Relaxed structures from a DFT study of these cases:
- a 2-atom In cluster on α-cristobalite SiO2(101) with 2.4 OSiMe3 and 2.4 OH per nm²
- a single In adatom on α-cristobalite SiO2(101) with 2.4 OSiMe3 and 2.4 OH per nm²
- a 3-atom In cluster on α-cristobalite SiO2(101) with 2.4 OSiMe3 and 2.4 OH per nm²
- a 4-atom In cluster on α-cristobalite SiO2(101) with 2.4 OSiMe3 and 2.4 OH per nm²
- a 5-atom In cluster on α-cristobalite SiO2(101) with 2.4 OSiMe3 and 2.4 OH per nm²
- a 6-atom In cluster on α-cristobalite SiO2(101) with 2.4 OSiMe3 and 2.4 OH per nm²

They can include metastable forms and reference structures, such as a clean host or a free molecule. Learned potentials proposed many of the starting structures, and made any amorphous part.

A slab (C12H48In3O64Si36, net moment 3 μB), relaxed in r2SCAN+rVV10 with the first 40 atoms held:
163
Lattice="12.8567 0 0 -2.0524 12.6918 0 0 0 30.6" pbc="T T F"
H 7.08 2.814 2
H 3.353 5.987 2
H -0.375 9.16 2
H 8.755 12.333 2
H 1.73 0.184 2.474
H 10.859 3.357 2.474
H 7.132 6.53 2.474
H 3.405 9.703 2.474
O 5.86 1.102 3.332
O 2.133 4.275 3.332
O 11.262 7.448 3.332
O 7.535 10.621 3.332
Si 6.589 2.542 3.355
Si 2.862 5.715 3.355
Si -0.866 8.888 3.355
Si 8.264 12.061 3.355
Si 2.254 0.294 3.843
O 9.266 0.518 3.774
Si 11.383 3.467 3.843
O 5.539 3.691 3.774
Si 7.656 6.64 3.843
O 1.812 6.864 3.774
Si 3.929 9.813 3.843
O 10.942 10.037 3.774
O 0 2.816 3.898
O 9.129 5.989 3.898
O 5.402 9.162 3.898
O 1.675 12.335 3.898
Si 5.232 0.017 4.345
O 2.383 1.84 4.29
Si 1.505 3.19 4.345
O 11.512 5.013 4.29
Si 10.634 6.363 4.345
O 7.785 8.186 4.29
Si 6.907 9.536 4.345
O 4.058 11.358 4.29
O 7.806 2.577 4.414
O 4.078 5.75 4.414
O 0.351 8.923 4.414
O 9.48 12.096 4.414
Si 9.103 1.722 4.835
Si 5.377 4.892 4.847
Si 1.648 8.068 4.842
O 10.41 2.671 4.867
O 6.681 5.846 4.867
O 2.957 9.016 4.867
Si 10.778 11.234 4.853
O -0.775 12.192 4.867
O 5.274 0.637 5.835
O 1.533 3.801 5.85
O 10.668 7.006 5.829
O 6.932 10.156 5.845
O 8.883 1.113 6.307
O 5.191 4.293 6.334
O 1.431 7.486 6.329
O 10.589 10.627 6.338
O 9.636 5.062 7.217
Si 4.856 0.191 7.328
O 0.512 1.888 7.309
Si 10.261 6.551 7.324
O 5.887 8.228 7.261
Si 6.519 9.713 7.344
O 2.143 11.408 7.261
Si 1.144 3.374 7.36
O 11.116 0.567 7.628
Si 9.618 1.152 7.739
O 7.396 3.774 7.733
O 3.641 6.933 7.662
Si 5.882 4.325 7.795
Si 2.144 7.522 7.776
O -0.093 10.087 7.775
Si -1.605 10.652 7.815
O 3.746 1.21 7.906
O 9.145 7.547 7.935
O 0.04 4.38 7.981
O 5.413 10.72 7.963
O 6.144 0.25 8.295
Si 12.566 0.869 8.277
O 9.715 2.663 8.31
O 2.439 3.434 8.323
Si 8.902 4.057 8.254
O 11.558 6.607 8.279
Si 5.109 7.227 8.268
O 7.795 9.759 8.328
Si 1.4 10.417 8.309
O 5.924 5.836 8.383
O 2.222 9.025 8.379
O -1.533 12.17 8.38
O 8.758 0.232 8.735
O 5.025 3.38 8.776
O 1.294 6.592 8.774
O 10.369 9.728 8.8
Si 3.66 2.516 8.857
Si -0.072 5.734 8.865
Si 9.009 8.853 8.889
Si 5.336 12.073 8.853
O 12.457 1.441 9.796
O 8.963 4.647 9.76
O 5.049 7.83 9.774
O 1.41 11.04 9.809
H 12.091 2.321 9.931
H 4.639 8.69 9.907
H 1.147 11.958 9.932
H 8.414 5.405 9.985
O 3.422 2.022 10.368
O -0.309 5.379 10.413
O 8.733 8.395 10.398
O 5.141 11.736 10.41
H 7.738 2.175 10.607
H -0.072 8.498 10.615
H 6.037 1.819 10.922
H 11.076 8.121 10.885
H 3.792 5.056 11.011
H 6.747 6.065 11.035
H 9.909 0.344 11.254
C 7.044 1.751 11.338
C -0.785 8.062 11.321
H 6.35 9.88 11.276
H 0.94 3.635 11.39
H 5.216 4.171 11.563
H 2.16 6.81 11.675
Si 5.466 12.687 11.75
Si 3.223 2.773 11.849
C 4.166 4.378 11.782
Si -0.261 6.334 11.784
Si 7.974 8.075 11.84
C 7.396 6.304 11.883
In -1.829 11.583 11.884
H 0.913 1.992 12.038
H 8.199 5.569 11.957
C 1.399 2.968 12.121
C 6.504 9.184 12.1
C 7.295 12.669 12.118
H 7.089 2.388 12.225
H 5.592 8.595 12.211
H -0.771 8.687 12.222
H 7.674 11.678 12.372
C 1.466 6.484 12.453
H 10.452 5.408 12.594
H 4.122 4.909 12.736
H 6.777 6.183 12.776
H 3.402 11.897 12.827
H 1.847 5.561 12.886
H 9.57 0.64 12.959
C 11.466 5.484 12.991
H 6.638 9.769 13.011
H 3.517 0.657 13.083
H 1.187 3.35 13.122
C 4.449 11.964 13.127
H 4.997 1.624 13.16
C 3.91 1.673 13.175
H 11.825 4.468 13.168
H 1.471 7.25 13.236
H 10.064 7.745 13.172
C 9.169 8.361 13.234
H 9.484 9.407 13.296
H 4.785 10.956 13.371
H 11.423 5.996 13.954
H 4.5 12.567 14.036
H 3.602 2.045 14.156
H 8.667 8.126 14.178
In 0.266 10.412 14.404
In -1.667 12.533 14.671

A slab (C12H48In3O64Si36, net moment 1 μB), relaxed in r2SCAN+rVV10 with the first 40 atoms held:
163
Lattice="12.8567 0 0 -2.0524 12.6918 0 0 0 30.6" pbc="T T F"
H 7.08 2.814 2
H 3.353 5.987 2
H -0.375 9.16 2
H 8.755 12.333 2
H 1.73 0.184 2.474
H 10.859 3.357 2.474
H 7.132 6.53 2.474
H 3.405 9.703 2.474
O 5.86 1.102 3.332
O 2.133 4.275 3.332
O 11.262 7.448 3.332
O 7.535 10.621 3.332
Si 6.589 2.542 3.355
Si 2.862 5.715 3.355
Si -0.866 8.888 3.355
Si 8.264 12.061 3.355
Si 2.254 0.294 3.843
O 9.266 0.518 3.774
Si 11.383 3.467 3.843
O 5.539 3.691 3.774
Si 7.656 6.64 3.843
O 1.812 6.864 3.774
Si 3.929 9.813 3.843
O 10.942 10.037 3.774
O 0 2.816 3.898
O 9.129 5.989 3.898
O 5.402 9.162 3.898
O 1.675 12.335 3.898
Si 5.232 0.017 4.345
O 2.383 1.84 4.29
Si 1.505 3.19 4.345
O 11.512 5.013 4.29
Si 10.634 6.363 4.345
O 7.785 8.186 4.29
Si 6.907 9.536 4.345
O 4.058 11.358 4.29
O 7.806 2.577 4.414
O 4.078 5.75 4.414
O 0.351 8.923 4.414
O 9.48 12.096 4.414
Si 9.104 1.724 4.835
Si 5.376 4.891 4.847
Si 1.65 8.065 4.84
O 10.412 2.672 4.867
O 6.681 5.845 4.867
O 2.953 9.021 4.868
Si 10.777 11.236 4.852
O -0.772 12.188 4.868
O 5.272 0.651 5.829
O 1.548 3.809 5.841
O 10.687 6.995 5.833
O 6.909 10.145 5.854
O 8.887 1.132 6.314
O 5.178 4.281 6.327
O 1.452 7.45 6.317
O 10.568 10.65 6.343
O 9.544 5.111 7.221
O 2.072 11.477 7.25
Si 4.81 0.253 7.321
O 0.465 1.923 7.289
Si 1.108 3.405 7.341
Si 10.216 6.579 7.32
O 5.802 8.283 7.313
Si 6.468 9.753 7.365
O 11.087 0.586 7.679
Si 9.598 1.197 7.758
O 7.355 3.729 7.754
Si 5.86 4.342 7.791
O 3.615 6.907 7.779
Si 2.127 7.521 7.781
O -0.139 10.108 7.787
Si -1.645 10.699 7.825
O 3.715 1.307 7.856
O 0 4.446 7.891
O 9.12 7.634 7.858
O 5.387 10.802 7.96
O 6.074 0.295 8.316
Si 12.549 0.913 8.293
O 9.711 2.716 8.312
O 2.367 3.483 8.349
Si 8.85 4.083 8.263
O 5.976 5.867 8.318
O 11.471 6.608 8.335
Si 5.104 7.232 8.331
O 2.216 9.059 8.287
Si 1.369 10.428 8.252
O 7.741 9.797 8.358
O -1.541 12.214 8.389
O 8.696 0.318 8.752
O 4.959 3.469 8.802
Si -0.118 5.744 8.848
O 1.213 6.663 8.787
O 10.323 9.797 8.82
Si 3.611 2.577 8.855
Si 8.979 8.893 8.869
Si 5.286 12.141 8.864
O 12.474 1.518 9.794
O 8.881 4.691 9.769
O 1.432 10.991 9.793
H 12.094 2.393 9.922
O 5.133 7.76 9.855
H 8.318 5.447 9.964
H 0.827 11.689 10.077
H 4.427 8.32 10.236
O 3.374 2.048 10.352
O -0.304 5.279 10.377
O 8.749 8.35 10.357
O 5.093 11.854 10.439
H 7.485 2.332 10.465
H -0.004 8.302 10.67
H 11.111 8.07 10.818
H 5.894 1.849 11.05
H 9.856 1.16 11.237
H 3.593 5.026 11.205
H 6.622 6.268 11.228
H 6.205 9.732 11.162
C 6.954 1.881 11.307
C -0.796 7.926 11.33
H 7.926 12.103 11.334
H 0.802 3.414 11.537
Si 7.627 0.185 11.682
H 5.063 4.192 11.711
In 2.644 9.682 11.695
C 9.491 0.282 11.776
Si -0.418 6.16 11.791
Si 8.045 8.193 11.849
Si 3.147 2.67 11.88
C 4.002 4.324 11.937
H 0.901 1.725 12.033
H 8.111 5.691 12.03
C 7.35 6.473 12.017
H 2.005 6.591 12.065
C 6.714 9.46 12.085
H 7.082 2.553 12.162
C 1.319 2.722 12.203
H 10.204 5.229 12.242
H -0.804 8.555 12.225
H 7.135 10.363 12.528
H 3.867 0.467 12.665
C 1.201 6.217 12.705
H 9.832 0.364 12.812
C 11.148 5.273 12.788
H 5.96 9.071 12.774
H 3.923 4.789 12.922
H 9.862 9.453 12.924
H 11.479 4.243 12.95
H 6.809 6.403 12.965
C 3.91 1.477 13.092
H 1.512 5.255 13.108
H 1.106 3.008 13.236
C 9.328 8.526 13.161
H 3.759 12.07 13.179
H 4.954 1.691 13.316
H 10.065 7.734 13.275
C 4.844 12.193 13.252
In 0.436 10.873 13.363
H 1.099 6.914 13.545
H 5.277 11.228 13.514
H 10.971 5.721 13.767
H 3.355 1.464 14.034
H 7.084 0.184 14.084
H 8.828 8.666 14.123
In 10.738 12.088 14.125

A slab (C12H48In3O64Si36, net moment 1 μB), relaxed in r2SCAN+rVV10 with the first 40 atoms held:
163
Lattice="12.8567 0 0 -2.0524 12.6918 0 0 0 30.6" pbc="T T F"
H 7.08 2.814 2
H 3.353 5.987 2
H -0.375 9.16 2
H 8.755 12.333 2
H 1.73 0.184 2.474
H 10.859 3.357 2.474
H 7.132 6.53 2.474
H 3.405 9.703 2.474
O 5.86 1.102 3.332
O 2.133 4.275 3.332
O 11.262 7.448 3.332
O 7.535 10.621 3.332
Si 6.589 2.542 3.355
Si 2.862 5.715 3.355
Si -0.866 8.888 3.355
Si 8.264 12.061 3.355
Si 2.254 0.294 3.843
O 9.266 0.518 3.774
Si 11.383 3.467 3.843
O 5.539 3.691 3.774
Si 7.656 6.64 3.843
O 1.812 6.864 3.774
Si 3.929 9.813 3.843
O 10.942 10.037 3.774
O 0 2.816 3.898
O 9.129 5.989 3.898
O 5.402 9.162 3.898
O 1.675 12.335 3.898
Si 5.232 0.017 4.345
O 2.383 1.84 4.29
Si 1.505 3.19 4.345
O 11.512 5.013 4.29
Si 10.634 6.363 4.345
O 7.785 8.186 4.29
Si 6.907 9.536 4.345
O 4.058 11.358 4.29
O 7.806 2.577 4.414
O 4.078 5.75 4.414
O 0.351 8.923 4.414
O 9.48 12.096 4.414
Si 9.104 1.721 4.842
Si 5.376 4.893 4.845
Si 1.647 8.068 4.833
O 10.41 2.672 4.868
O 6.682 5.846 4.866
O 2.956 9.015 4.867
Si 10.779 11.232 4.851
O -0.778 12.195 4.867
O 5.266 0.63 5.843
O 1.516 3.814 5.849
O 10.667 6.992 5.834
O 6.961 10.176 5.828
O 8.902 1.128 6.328
O 5.179 4.299 6.33
O 1.409 7.465 6.305
O 10.611 10.601 6.331
O 5.898 8.249 7.225
Si 4.823 0.214 7.343
O 0.456 1.959 7.327
O 9.643 5.105 7.322
Si 10.273 6.594 7.348
Si 6.515 9.739 7.314
O 2.091 11.443 7.273
Si 1.127 3.429 7.372
O 3.658 6.912 7.561
O 11.09 0.599 7.735
O 7.391 3.796 7.7
Si 2.176 7.529 7.719
Si 9.582 1.175 7.789
Si 5.881 4.354 7.785
O -0.093 10.058 7.837
Si -1.587 10.667 7.809
O 3.745 1.274 7.904
O 9.172 7.627 7.922
O 5.389 10.755 7.865
O 0.044 4.449 8.01
Si 5.102 7.243 8.211
O 6.107 0.253 8.324
Si 12.58 0.887 8.279
O 2.426 3.475 8.329
Si 8.863 4.084 8.307
O 11.575 6.679 8.295
O 2.298 9.043 8.269
O 7.771 9.81 8.318
Si 1.418 10.406 8.322
O -1.486 12.21 8.287
O 9.666 2.682 8.372
O 5.94 5.87 8.358
O 8.709 0.245 8.769
O 5.025 3.433 8.786
O 1.332 6.643 8.759
O 10.338 9.834 8.832
Si 5.302 12.051 8.831
Si 3.659 2.569 8.864
Si -0.049 5.812 8.882
Si 8.999 8.924 8.879
O 4.955 7.862 9.701
O 12.595 1.366 9.845
O 8.819 4.644 9.828
H 4.55 8.73 9.802
O 1.509 10.978 9.827
H 8.402 5.495 9.993
H 11.989 2.048 10.162
H 0.727 11.36 10.275
O 5.113 11.555 10.347
O 3.438 2.129 10.393
O 8.692 8.445 10.372
H -0.07 8.633 10.358
O -0.259 5.541 10.457
H 7.671 1.866 10.829
H 5.917 1.65 10.858
H 11.183 8.251 10.975
H 4.198 5.098 11.142
H 2.415 7.018 11.162
C -0.614 8.262 11.231
C 6.835 1.48 11.422
H 1.153 3.947 11.364
H 6.149 9.638 11.56
H 5.509 4.038 11.66
Si 0.035 6.594 11.727
In -1.354 12.343 11.695
Si 5.062 12.37 11.799
Si 3.35 2.872 11.877
C 4.486 4.35 11.884
H 5.779 7.957 11.923
H 7.555 5.936 12.042
H 9.314 6.074 12.036
Si 8.215 8.315 11.951
H -0.458 8.994 12.028
H 7.507 12.589 11.966
H 0.974 2.386 12.148
C 1.566 3.311 12.146
C 1.855 6.791 12.071
C 6.433 8.788 12.181
H 6.795 2.081 12.334
H 2.781 11.574 12.256
C 8.397 6.524 12.419
H 2.306 5.919 12.54
H 9.258 10.458 12.618
C 6.72 12.254 12.651
H 1.982 7.637 12.754
C 3.737 11.523 12.783
H 4.49 4.837 12.863
H 3.999 10.467 12.891
H 10.343 9.11 12.987
C 9.3 9.426 12.985
H 6.97 11.256 13.006
H 3.298 0.705 13.068
H 1.411 3.793 13.114
C 3.804 1.664 13.216
H -0.734 4.795 13.224
C -0.819 5.887 13.229
H 6.255 9.052 13.227
H 4.871 1.466 13.279
H 10.979 6.146 13.267
In 11.668 1.265 13.404
H 8.771 0.229 13.522
H 8.394 6.4 13.505
H 3.609 11.943 13.782
In 9.502 3.179 13.908
H 8.951 9.442 14.021
H -0.355 6.254 14.147
H 3.479 2.061 14.181

A slab (C12H48In3O64Si36, net moment 1 μB), relaxed in r2SCAN+rVV10 with the first 40 atoms held:
163
Lattice="12.8567 0 0 -2.0524 12.6918 0 0 0 30.6" pbc="T T F"
H 7.08 2.814 2
H 3.353 5.987 2
H -0.375 9.16 2
H 8.755 12.333 2
H 1.73 0.184 2.474
H 10.859 3.357 2.474
H 7.132 6.53 2.474
H 3.405 9.703 2.474
O 5.86 1.102 3.332
O 2.133 4.275 3.332
O 11.262 7.448 3.332
O 7.535 10.621 3.332
Si 6.589 2.542 3.355
Si 2.862 5.715 3.355
Si -0.866 8.888 3.355
Si 8.264 12.061 3.355
Si 2.254 0.294 3.843
O 9.266 0.518 3.774
Si 11.383 3.467 3.843
O 5.539 3.691 3.774
Si 7.656 6.64 3.843
O 1.812 6.864 3.774
Si 3.929 9.813 3.843
O 10.942 10.037 3.774
O 0 2.816 3.898
O 9.129 5.989 3.898
O 5.402 9.162 3.898
O 1.675 12.335 3.898
Si 5.232 0.017 4.345
O 2.383 1.84 4.29
Si 1.505 3.19 4.345
O 11.512 5.013 4.29
Si 10.634 6.363 4.345
O 7.785 8.186 4.29
Si 6.907 9.536 4.345
O 4.058 11.358 4.29
O 7.806 2.577 4.414
O 4.078 5.75 4.414
O 0.351 8.923 4.414
O 9.48 12.096 4.414
Si 9.104 1.722 4.836
Si 5.376 4.892 4.846
Si 1.649 8.069 4.84
O 10.41 2.672 4.866
O 6.681 5.845 4.866
O 2.957 9.016 4.866
Si 10.778 11.235 4.855
O -0.774 12.19 4.866
O 5.279 0.631 5.839
O 1.52 3.802 5.85
O 10.675 7.002 5.828
O 6.933 10.155 5.843
O 8.888 1.122 6.312
O 5.179 4.294 6.332
O 1.431 7.485 6.324
O 10.588 10.641 6.346
O 9.629 5.062 7.222
O 2.135 11.4 7.249
Si 4.851 0.182 7.328
O 0.512 1.878 7.308
Si 10.264 6.547 7.32
O 5.893 8.223 7.26
Si 6.517 9.711 7.34
Si 1.136 3.367 7.36
O 11.11 0.582 7.65
O 7.386 3.769 7.709
O 3.645 6.937 7.655
Si 9.61 1.159 7.752
Si 5.875 4.322 7.791
Si 2.146 7.519 7.768
O -0.103 10.096 7.779
Si -1.613 10.666 7.828
O 3.745 1.209 7.897
O 9.152 7.555 7.913
O 0.031 4.362 7.998
O 5.407 10.714 7.952
O 6.13 0.232 8.31
Si 12.564 0.88 8.298
O 9.691 2.668 8.335
O 2.439 3.436 8.312
Si 8.881 4.062 8.254
O 11.556 6.594 8.28
Si 5.112 7.223 8.266
O 7.791 9.761 8.324
Si 1.395 10.414 8.305
O 5.924 5.831 8.383
O 2.214 9.02 8.376
O -1.545 12.176 8.412
O 8.745 0.232 8.738
Si 3.656 2.515 8.846
O 5.022 3.378 8.778
O 1.3 6.575 8.754
O 10.358 9.741 8.81
Si -0.07 5.726 8.868
Si 9.008 8.853 8.874
Si 5.331 12.06 8.852
O 12.461 1.482 9.801
O 8.9 4.67 9.757
O 5.049 7.824 9.772
O 1.424 11.046 9.799
H 12.081 2.358 9.916
H 8.431 5.493 9.921
H 4.644 8.687 9.902
H 1.011 11.904 9.939
O 3.407 2.023 10.355
O -0.293 5.406 10.427
O 8.714 8.355 10.366
H 0 8.483 10.35
O 5.154 11.695 10.407
H 7.732 2.14 10.669
H 11.178 8.214 10.82
H 6.033 1.752 10.954
H 3.906 5.002 11.157
C -0.648 8.151 11.165
H 9.93 0.256 11.308
C 7.035 1.69 11.383
H 0.953 3.66 11.423
H 6.353 9.856 11.374
H 6.917 6.023 11.455
H 2.285 6.847 11.502
H 5.277 4.025 11.686
Si -0.147 6.453 11.729
Si 5.47 12.623 11.762
Si 3.21 2.715 11.856
C 4.234 4.27 11.9
Si 8.089 8.145 11.883
H -0.511 8.867 11.982
H 0.874 2.014 12.051
C 1.396 2.971 12.143
H 8.552 5.666 12.053
C 7.704 6.344 12.146
H 5.655 8.432 12.141
C 6.517 9.101 12.142
C 7.291 12.595 12.16
H 7.061 2.308 12.285
C 1.612 6.569 12.316
H 7.656 11.605 12.434
H 3.509 0.478 12.832
H 1.977 5.646 12.764
H 10.581 5.699 12.756
H 3.401 11.784 12.792
H 4.196 4.755 12.878
H 9.588 9.817 12.877
H 9.549 0.575 12.998
C 3.822 1.489 13.118
H 1.212 3.36 13.148
C 11.626 5.745 13.064
H 1.669 7.358 13.074
H 10.289 8.203 13.072
C 9.359 8.769 13.102
H 6.553 9.606 13.109
C 4.439 11.877 13.12
H 4.907 1.476 13.214
H 7.295 6.221 13.154
H 11.945 4.728 13.303
H 4.789 10.878 13.377
In -0.956 11.585 13.504
H 11.686 6.337 13.982
H 4.457 12.486 14.027
H 3.395 1.713 14.1
H 8.957 8.726 14.118
In 1.313 11.283 15.445
In -0.857 9.475 15.592

A slab (C12H48In3O64Si36, net moment 3 μB), relaxed in r2SCAN+rVV10 with the first 40 atoms held:
163
Lattice="12.8567 0 0 -2.0524 12.6918 0 0 0 30.6" pbc="T T F"
H 7.08 2.814 2
H 3.353 5.987 2
H -0.375 9.16 2
H 8.755 12.333 2
H 1.73 0.184 2.474
H 10.859 3.357 2.474
H 7.132 6.53 2.474
H 3.405 9.703 2.474
O 5.86 1.102 3.332
O 2.133 4.275 3.332
O 11.262 7.448 3.332
O 7.535 10.621 3.332
Si 6.589 2.542 3.355
Si 2.862 5.715 3.355
Si -0.866 8.888 3.355
Si 8.264 12.061 3.355
Si 2.254 0.294 3.843
O 9.266 0.518 3.774
Si 11.383 3.467 3.843
O 5.539 3.691 3.774
Si 7.656 6.64 3.843
O 1.812 6.864 3.774
Si 3.929 9.813 3.843
O 10.942 10.037 3.774
O 0 2.816 3.898
O 9.129 5.989 3.898
O 5.402 9.162 3.898
O 1.675 12.335 3.898
Si 5.232 0.017 4.345
O 2.383 1.84 4.29
Si 1.505 3.19 4.345
O 11.512 5.013 4.29
Si 10.634 6.363 4.345
O 7.785 8.186 4.29
Si 6.907 9.536 4.345
O 4.058 11.358 4.29
O 7.806 2.577 4.414
O 4.078 5.75 4.414
O 0.351 8.923 4.414
O 9.48 12.096 4.414
Si 9.105 1.724 4.833
Si 5.377 4.892 4.845
Si 1.648 8.067 4.843
O 10.412 2.671 4.865
O 6.681 5.846 4.866
O 2.955 9.017 4.867
Si 10.777 11.236 4.854
O -0.771 12.187 4.866
O 5.268 0.644 5.833
O 1.573 3.802 5.842
O 10.684 6.998 5.833
O 6.899 10.139 5.856
O 8.884 1.13 6.308
O 5.176 4.291 6.328
O 1.433 7.478 6.329
O 10.573 10.645 6.344
O 0.523 1.857 7.24
O 9.587 5.066 7.183
O 2.143 11.394 7.228
Si 4.846 0.186 7.319
Si 1.148 3.344 7.331
Si 10.244 6.539 7.318
O 5.85 8.229 7.309
Si 6.492 9.712 7.365
O 11.11 0.595 7.637
Si 9.613 1.175 7.743
O 7.37 3.755 7.73
O 3.611 6.927 7.728
Si 5.861 4.318 7.79
Si 2.109 7.501 7.793
O -0.119 10.11 7.761
Si -1.633 10.674 7.826
O 3.724 1.182 7.913
O 0.025 4.357 7.895
O 9.147 7.561 7.913
O 5.405 10.726 8.007
Si 8.87 4.073 8.243
O 6.122 0.243 8.296
Si 12.569 0.896 8.266
O 9.695 2.686 8.324
O 2.407 3.398 8.339
O 11.516 6.542 8.309
Si 5.088 7.216 8.319
O 7.788 9.762 8.323
Si 1.38 10.415 8.264
O 5.915 5.826 8.378
O 2.167 9.012 8.389
O -1.557 12.183 8.407
O 8.746 0.248 8.721
O 4.999 3.367 8.761
Si -0.095 5.661 8.843
O 1.243 6.57 8.778
O 10.357 9.74 8.813
Si 3.644 2.493 8.863
Si 9.002 8.856 8.881
Si 5.326 12.095 8.872
O 12.496 1.55 9.746
O 8.919 4.712 9.734
H 12.153 2.445 9.84
O 5.062 7.783 9.834
O 1.412 11.077 9.763
H 8.366 5.478 9.917
H 1.138 11.998 9.866
H 4.401 8.432 10.117
H 7.754 2.292 10.35
O 3.432 1.997 10.378
O -0.295 5.17 10.36
O 8.72 8.369 10.378
O 5.141 11.859 10.453
H -0.201 8.165 10.64
H 3.299 5.076 10.827
H 10.93 7.84 10.817
H 6.137 1.959 10.967
H 6.63 6.19 11.04
H 6.207 9.768 11.144
H 10.064 0.973 11.206
C 7.199 1.923 11.214
H 4.893 4.47 11.288
C -0.963 7.756 11.314
H 7.97 11.914 11.322
H 0.784 3.327 11.544
C 3.845 4.523 11.596
Si 7.75 0.197 11.66
C 9.618 0.14 11.753
Si 3.187 2.795 11.831
Si -0.507 6.018 11.786
Si 7.962 8.135 11.836
C 7.27 6.406 11.899
In 2.487 9.708 11.944
H 7.385 2.624 12.033
H 8.04 5.637 11.988
H 1.025 1.662 12.056
H 10.142 4.98 12.137
C 6.619 9.393 12.079
C 1.371 2.689 12.205
H 1.866 6.579 12.155
H -0.979 8.391 12.203
H 3.8 5.105 12.518
In -0.577 11.296 12.499
H 7.001 10.243 12.646
C 11.061 5.06 12.72
H 5.796 8.955 12.651
H 9.963 0.201 12.788
C 1.069 6.143 12.762
H 6.634 6.319 12.784
H 11.429 4.045 12.892
H 5.201 2.017 13.078
H 9.694 9.332 13.137
C 4.121 1.941 13.188
H 1.157 2.968 13.24
H 1.426 5.196 13.161
C 9.186 8.367 13.219
H 3.825 12.34 13.187
H 3.855 0.881 13.256
H 9.943 7.586 13.266
C 4.915 12.341 13.254
H 0.896 6.823 13.604
H 5.231 11.341 13.552
H 10.828 5.496 13.693
H 7.24 0.338 14.059
H 3.851 2.399 14.145
H 8.642 8.363 14.168
In 1.285 10.412 14.545

A slab (C12H48In3O64Si36, net moment 1 μB), relaxed in PBEsol with the first 40 atoms held:
163
Lattice="12.8567 0 0 -2.0524 12.6918 0 0 0 30.6" pbc="T T F"
H 7.08 2.814 2
H 3.353 5.987 2
H -0.375 9.16 2
H 8.755 12.333 2
H 1.73 0.184 2.474
H 10.859 3.357 2.474
H 7.132 6.53 2.474
H 3.405 9.703 2.474
O 5.86 1.102 3.332
O 2.133 4.275 3.332
O 11.262 7.448 3.332
O 7.535 10.621 3.332
Si 6.589 2.542 3.355
Si 2.862 5.715 3.355
Si -0.866 8.888 3.355
Si 8.264 12.061 3.355
Si 2.254 0.294 3.843
O 9.266 0.518 3.774
Si 11.383 3.467 3.843
O 5.539 3.691 3.774
Si 7.656 6.64 3.843
O 1.812 6.864 3.774
Si 3.929 9.813 3.843
O 10.942 10.037 3.774
O 0 2.816 3.898
O 9.129 5.989 3.898
O 5.402 9.162 3.898
O 1.675 12.335 3.898
Si 5.232 0.017 4.345
O 2.383 1.84 4.29
Si 1.505 3.19 4.345
O 11.512 5.013 4.29
Si 10.634 6.363 4.345
O 7.785 8.186 4.29
Si 6.907 9.536 4.345
O 4.058 11.358 4.29
O 7.806 2.577 4.414
O 4.078 5.75 4.414
O 0.351 8.923 4.414
O 9.48 12.096 4.414
Si 1.65 8.069 4.849
Si 9.106 1.72 4.85
O 10.417 2.672 4.883
Si 5.378 4.89 4.859
O 6.688 5.845 4.882
O 2.964 9.016 4.882
Si 10.78 11.234 4.866
O -0.768 12.191 4.881
O 10.685 6.987 5.845
O 5.292 0.629 5.851
O 1.514 3.793 5.866
O 6.949 10.149 5.856
O 8.877 1.127 6.337
O 1.407 7.492 6.339
O 5.172 4.298 6.355
O 10.583 10.645 6.366
O 2.162 11.378 7.247
Si 4.876 0.165 7.349
O 0.527 1.858 7.339
O 9.665 5.03 7.261
Si 10.293 6.524 7.348
O 5.932 8.191 7.27
Si 1.15 3.353 7.388
Si 6.548 9.687 7.36
O 3.653 6.941 7.61
O 11.11 0.579 7.66
O 7.391 3.78 7.72
Si 9.604 1.152 7.784
Si 5.872 4.325 7.821
Si 2.152 7.519 7.776
O -0.089 10.098 7.78
Si -1.605 10.663 7.85
O 3.763 1.181 7.945
O 9.166 7.521 7.954
O 5.423 10.681 7.981
O 0.045 4.34 8.062
O 6.153 0.208 8.345
Si 12.557 0.875 8.337
O 2.465 3.425 8.335
Si 8.88 4.06 8.303
O 11.586 6.588 8.318
Si 5.102 7.226 8.28
Si 1.407 10.417 8.325
O 9.676 2.651 8.407
O 5.903 5.827 8.445
O 2.224 9.014 8.416
O 7.821 9.744 8.356
O -1.549 12.165 8.467
O 8.764 0.205 8.786
O 5.047 3.361 8.824
O 1.341 6.559 8.783
O 10.393 9.716 8.845
Si 3.674 2.498 8.892
Si -0.04 5.719 8.925
Si 9.038 8.827 8.915
Si 5.35 12.022 8.899
O 12.436 1.478 9.845
O 8.877 4.666 9.813
O 4.974 7.854 9.778
O 1.435 11.064 9.819
H 12.053 2.367 9.933
H 8.495 5.55 9.943
H 4.581 8.741 9.852
H 1.062 11.956 9.92
O 3.417 2.005 10.406
O 8.761 8.328 10.418
H 0.188 8.55 10.431
O -0.247 5.427 10.502
O 5.169 11.621 10.452
H 7.742 2.073 10.927
H 11.352 8.279 10.907
H 6.024 1.654 11.137
C -0.462 8.204 11.25
H 2.478 6.756 11.368
H 9.942 0.084 11.451
H 1.01 3.684 11.549
C 7.023 1.566 11.591
H 4.105 4.836 11.581
H 6.388 9.768 11.668
Si 0.035 6.495 11.785
H 7.326 5.857 11.922
Si 5.46 12.481 11.868
H 0.796 1.989 12.046
Si 3.191 2.546 11.972
H 5.795 8.121 11.952
Si 8.258 8.152 11.994
H 5.363 3.706 12.142
H 9.097 5.777 12.114
H -0.313 8.91 12.088
C 1.387 2.903 12.227
C 1.839 6.54 12.239
C 6.559 8.852 12.25
C 4.311 4.005 12.272
C 7.275 12.432 12.298
C 8.195 6.336 12.402
H 7.021 2.116 12.547
H 7.615 11.427 12.589
H 3.248 0.185 12.716
H 2.183 5.604 12.701
H 9.591 10.095 12.755
H 3.387 11.526 12.852
H 1.984 7.353 12.971
H 9.524 0.416 13.147
C 3.661 1.135 13.106
H 10.833 5.91 13.092
H 10.471 8.575 13.082
C 9.477 9.05 13.095
H 4.749 1.008 13.213
C -0.935 5.868 13.244
C 4.432 11.645 13.181
H 1.206 3.228 13.265
H 4.19 4.385 13.299
H 6.419 9.087 13.317
H 4.826 10.641 13.402
H -0.665 4.825 13.477
H 8.062 6.215 13.489
In -1.05 11.539 13.769
H 3.232 1.317 14.108
H -0.691 6.487 14.126
H 9.1 9.068 14.132
H 4.439 12.225 14.119
In 1.266 11.206 15.547
In -0.937 9.464 15.82
